Calculated properties

At the r2SCAN+rVV10 with HSE06 band edges level, P63/mcm Ti5Si3(10-10) on F-43m TiPtSn(110) (remark: this method failed a lab check: a barrier's change between two metals on one substrate) shows an n-type barrier height of 0.83 eV and a p-type barrier height of 0.37 eV.
According to r2SCAN with HSE06 band edges, the interface between Sc3CoC4 and AlGaN2(10-10) (remark: this method failed its lab check) has an n-type barrier height of 1.97 eV and a p-type barrier height of 2.22 eV.